DFT results

compound; case; theory; remark; Bader charge of the reacting Al atom at the transition state [e]; Bader charge of the reacting O atom at the transition state [e]; Bader charge of the reacting Mo atom at the transition state [e]; Bader charge of the reacting Cl atom at the transition state [e]
bare amorphous Al2O3; reaction MoOCl4 → MoOCl3* + Cl*, 1.11 nm² cell; r2SCAN+rVV10; one patch of a glass that a learned potential made; 2.57; -1.70; 2.48; -0.60